First-principles data

Li3Ir [P-6m2] | r2SCAN+rVV10 | enthalpy of formation -0.1 eV/atom
FePd₂Au₂ [I4/mmm, tetragonal] | r2SCAN | enthalpy of formation -0.1 eV/atom
Cu₁₅BeB₁₆PSe₃₁ [P1, triclinic] | r2SCANh | enthalpy of formation -0.2 eV/atom
K₄BeAs₂ [R3̄m, rhombohedral] | r2SCAN+rVV10 | enthalpy of formation -0.6 eV/atom
InNb6Te3Se5 [P-6] | r2SCAN | enthalpy of formation -0.8 eV/atom
CeNi₃ [Immm, orthorhombic] | r2SCAN | enthalpy of formation -0.3 eV/atom
Bi₄GaGe₄O₁₄(AsO₄) [P1̄, triclinic] | r2SCANh | enthalpy of formation -1.6 eV/atom
TiNb₂B₄ [Immm, orthorhombic] | r2SCAN | enthalpy of formation -0.9 eV/atom
Y₁₁Ta₄TcO₂₈ [P1, triclinic] | r2SCAN | enthalpy of formation -3.5 eV/atom
CaCdIn(OH)S3 [R-3m] | HSE06+D3 | enthalpy of formation -1.3 eV/atom
Ni₅SbTe₂ [I4/mmm, tetragonal] | r2SCAN+rVV10 | enthalpy of formation -0.2 eV/atom
MnGeO₄ [Pnma, orthorhombic] | r2SCAN+rVV10 | enthalpy of formation -2.0 eV/atom
Zr₂RuSb₂ [Pn3̄m, cubic] | r2SCAN | enthalpy of formation -0.5 eV/atom
Ga₅Al(BO₃)₆ [P3̄, trigonal] | r2SCAN | enthalpy of formation -2.4 eV/atom
pyrochlore lanthanum dititanate | HSE06 | enthalpy of formation -3.4 eV/atom
AgCr2As2S4 [P-3m1] | r2SCAN | enthalpy of formation -0.6 eV/atom
Sr7LaMn8Se8O48 [P1] | r2SCAN+U | enthalpy of formation -1.9 eV/atom
Rb7Er6IrS14 [R-3] | r2SCAN | enthalpy of formation -1.9 eV/atom
LuV31C31H [C2/m] | r2SCAN | enthalpy of formation -0.5 eV/atom
MgBe₂Te₃ [Cc, monoclinic] | r2SCAN+rVV10 | enthalpy of formation -0.6 eV/atom
Hf₃Mo₂Si₄ [P2₁2₁2₁, orthorhombic] | r2SCAN | enthalpy of formation -0.7 eV/atom
TlAlO₂ [R3̄m, rhombohedral] | r2SCAN | enthalpy of formation -2.1 eV/atom
Rh₂Ge₃O₉ [C2/c, monoclinic] | r2SCAN | enthalpy of formation -1.4 eV/atom
K2NiF4-type calcium orthogermanate | r2SCAN+rVV10 | enthalpy of formation -2.8 eV/atom